Computed values

SCAN+rVV10 run on BeAg2SnSe4 [#121], under biaxial strain of -1% in the (001) plane (remark: doubtful: the gap is so narrow that the bands may be crossed or inverted) finished: theoretical direct gap Eg,dir = 0.081 eV